{"compound": "low-density non-crystalline InGaZnO4 (mass density 5.53 g/cm³)", "system": "O atom (bonded to 2 In, 1 Ga and 1 Zn; 3.91 Å from the defect) at an O vacancy (charge 0; the missing O was bonded to 1 In, 1 Ga and 2 Zn; nearest metals In at 1.9 Å, Zn at 2.0 Å, Zn at 2.2 Å, Ga at 2.3 Å and Zn at 3.6 Å)", "method": "LAK on r²SCAN geometries", "remark": "such values missed their lab check; a learned potential made the glass", "oxygen-17 quadrupolar coupling C_Q [MHz]": -3.38}